Calculated properties

* Co₇Ni₅ in Pmm2, no. 25, neutral missing Co atom (VCo) (site 1 of 5), 36-atom cell: HISS (remark: doubtful: the cells may be in different spin or electronic states, so their differences needn't come from the stated change) electronic DOS in a window of about ±0.4 eV centered on the Fermi energy 0.210 states/eV per atom, spin polarisation near the Fermi level -1.61 %, net spin magnetization integrated over the cell 50.83 Bohr magnetons, largest atomic spin magnetic moment 2.187 Bohr magnetons
* Hf₂MoPd(110) surface in Fm3̄m, no. 225, 11.5 Å film: LDA vacuum work function 4.5 eV
* Al₁₀As₃Ga₂P₅Sb₄ in Cm, no. 8: PBEsol mean separation ⟨d⟩ between arsenic and its 4 closest neighbors 2.485 Å, mean separation ⟨d⟩ between phosphorus and its 4 closest neighbors 2.418 Å
* Mg3NiPd2Ga3 in P-62m: SevenNet-0 (machine-learned potential) elastic stiffness coefficient c44 29.46 GPa, frequency of the highest optical mode at Γ in the computed cell 224.9 cm^-1, Poisson's ratio (Hill) 0.402, polycrystalline longitudinal sound velocity 4.243 km s⁻¹, polycrystalline shear wave velocity 1.716 km s⁻¹, Debye temperature ΘD from the average sound velocity 228.0 K
* RuNi3GeSi3 in R3: r²SCAN+rVV10 electronic DOS in a window of about ±0.4 eV centered on the Fermi energy 0.314 states/eV per atom
* C₂PSnTa₄(112̄0) surface in P6̄m2, no. 187, 8.1 Å film: r²SCAN+SOC (remark: doubtful: it includes the strain energy of another functional's geometry) surface formation energy 2.4 J m-2
* La2CoPtO6 in P21/c: HISS electron effective mass 1.47 m0
* Al₄LaNb₂ in I4/mmm, no. 139: HSE06 electronic DOS in a window of about ±0.4 eV centered on the Fermi energy 0.561 states/eV per atom
* ikunolite (Bi4S3) in R-3m, Se substituting for S (6-fold site), 1 in 12: r²SCAN+D3(BJ) cell length a 4.169 Å, unit-cell edge length c 39.98 Å, average of the 6 shortest interatomic distances from the doping site 3.030 Å, change in cell volume per atom 0.500 %
* Ir₇Mo in Fm3̄m, no. 225: HSE06 electronic DOS in a window of about ±0.4 eV centered on the Fermi energy 0.562 states/eV per atom
* NbVSb4 in Cm, (010) surface, 5.4 Å film: HSE06 vacuum work function 4.4 eV
* InPt₂Y, thin film exposing the (010) face, about 9 Å thick (on the ordered crystal's own axes): HSE06 calculated band gap 0.0 eV
* Ga₈MnY₂ in Cmmm, no. 65, La on the Y site (LaY), 1 in 6: r2SCAN electronic DOS in a window of about ±0.4 eV centered on the Fermi energy 0.407 states/eV per atom, spin polarisation near the Fermi level -16.89 %, net spin magnetization integrated over the cell 7.877 Bohr magnetons, largest atomic spin magnetic moment 3.155 Bohr magnetons
* In₆S₃Se₂Te in P3m1, no. 156: DD-r²SCANH calculated largest spacing between adjacent energy levels near the Fermi level 1.177 eV, calculated energy gap between occupied and unoccupied states 1.177 eV
* Ga₂In₃PSb₄ in Imm2, no. 44, As on the Sb site (AsSb) (site 1 of 4), 1 in 12: r2SCAN electronic DOS in a window of about ±0.4 eV centered on the Fermi energy 0.043 states/eV per atom
* CFe₂RuSc in P4/mmm, no. 123, neutral Ru on the Fe site (RuFe), 30-atom cell: HSEsol electronic DOS in a window of about ±0.4 eV centered on the Fermi energy 0.343 states/eV per atom, spin polarisation near the Fermi level -10.52 %, net spin magnetization integrated over the cell 22.81 Bohr magnetons, largest atomic spin magnetic moment 2.664 Bohr magnetons